compound & symmetry & case & functional & remark & result \\
\hline
RuTi & Pm$\bar{3}$m, #221 & Ti-site Fe, Δμ$_i$ ≤ 0 and vacancy E$_f$ ≥ 0 as the only bounds on the rich limits, no limits from other compounds & optB86b-vdW on r²SCAN geometries & not checked against measurements & heat of solution of bulk iron at the Ru-rich limit 0.33 eV; heat of solution of bulk iron at the Ti-rich limit 1.85 eV \\
tetragonal strontium titanium trioxide & I4/mcm, #140 & Ti-site Mn, defect charge 0, electron spin 3/2, point symmetry ~C1 & PBEsol on HSE06 geometries & some of the distortion may be the host's own; its structure isn't quite that of the measured centre & net spin magnetization summed over all Mn sites 2.58 electrons; net spin magnetization summed over all O sites 0.34 electrons; net spin magnetization summed over all Sr sites 0.02 electrons; net spin magnetization summed over all Ti sites 0.05 electrons \\
Cl/Ge(001)-(2×1), Cl-covered everywhere but the reaction site & - & reaction Ga(CH3)3(g) → Ga(CH3)2* + CH3* (dissociative adsorption) at the two atoms of one dimer (bare Ge and bare Ge), periodic surface cell, 2.56 nm² & r²SCAN+rVV10 & - & bond distance of the new Ga-Ge bond in the product state 2.49 Å; bond distance of the new C-Ge bond in the product state 1.96 Å \\
Ge (Fd-3m) doped with 0.781 at.% substitutional Zn (3.4×10²⁰ cm⁻³) & - & neutral dopants arranged periodically, fixed undoped r2SCAN cell, without spin-orbit interaction, E$_c$ evaluated at L & LAK on r²SCAN geometries & not checked against measurements & free-hole density normalized to the dopant density (p/N$_{dop}$) 2 \\
cobalt disilicide & Fm$\bar{3}$m, #225 & In on Si's site near Si on Co's site & LAK + defect scattering theory & not checked against measurements & dilute-limit defect resistivity per at.% 8.56 μΩ cm per at.% \\
the reaction Ir(cod)(Cp)* + O* → Ir(cyclo[CCH2CH2CHCHCH2CH2CH])(Cp)* + OH* on Ir(211) precovered with 7.7 O per nm² & - & 1.82 nm² cell, cod: 1,5-cyclooctadiene & RPBE//rev-vdW-DF2 & - & E$_a$ relative to separately adsorbed reactants 0.58 eV \\
wurtzite aluminium nitride & - & Al-site Be neighboring Al-site Zr, charge +1, spin 1/2, about C1 symmetry, nucleus: Al with 4 N at 1.87 to 1.89 Å, 1.88 Å from the atom with the most spin & r²SCAN on HSE06 geometries & - & e²qQ/h of ²⁷Al -3.35 MHz; integrated spin magnetization in the atom's Voronoi volume -0.003 electrons \\
GaAl$_7$N$_8$ & Cm, #8 & Al-site Pb, atomically ordered alloy, substitution at the 2a Wyckoff site, 4 neighbouring N atoms, average site–N distance 1.90 Å & G₀W₀@r²SCAN + r²SCAN relaxation energies & spin-orbit coupling matters here, and is left out; the host's gap may be too narrow; not converged with the cell's size; not checked against measurements & (+/0) donor level above the valence band 3.60 eV; (0/-) acceptor level above the valence band 3.83 eV \\
elemental silicon & Fd$\bar{3}$m, #227 & Tl_Si at the extrinsic Frank partial, Burgers vector 1/3⟨111⟩, line along ⟨110⟩, fault plane (111), core structure: 5/7 ring, with every atom fourfold, one defect per 15.4 Å of line & HSE06 on r²SCAN geometries & not checked against measurements & most stable charge state at the dislocation core with the Fermi level at mid-gap 1 e; stable q (bulk site, E$_F$ − E$_V$ = E$_g$/2) -1 e; (+1/-1) transition level above the bulk valence band maximum for the defect at the dislocation core 0.67 eV; charge transition level ε(0/-1) in the bulk, relative to the VBM 0.20 eV \\
an extra Hf atom in amorphous Si3N4 & - & charge +1, mean over cells' lowest sites & r2SCAN & a learned potential made the glass; the guest binds to a flaw of the glass in some cells; charge or spin leaves the guest in some cells & net Bader charge of Hf 2.35 e; total magnetic moment 1 Bohr magnetons \\
bare Pt(111) surface & - & surface Pt atom (bonded to 9 Pt, and to N of the adsorbate; 0.1 Å above the adsorbate-free surface's top heavy atom) beside reacted N2O (split into N2 (on Pt) and O (on Pt)), surface coverage 0.94 nm⁻² & r²SCAN+rVV10 & other products may be lower & smallest bond length d(Pt–Pt) 2.78 Å; longest Pt-Pt bond distance 2.89 Å; platinum–nitrogen bond distance to the adsorbate 1.96 Å \\
monoclinic ZrO$_2$($\bar{1}$11) hydroxylated to 4.5 bridged OH groups/nm² & - & surface O atom (bonded to H and Zr; 0.4 Å above the adsorbate-free surface's top heavy atom) beside intact adsorbed SiMe3(OMe), surface coverage 0.75 nm⁻² & HSE06 ΔSCF on r²SCAN+rVV10 geometries & its lab check passed, but had no case like this; a bond of the surface opens & O 1s binding energy (referenced to the vacuum level of the adsorbate-free surface, calibrated to one measured line) 535.29 eV; XPS chemical shift of O 1s from the substrate component 0.65 eV \\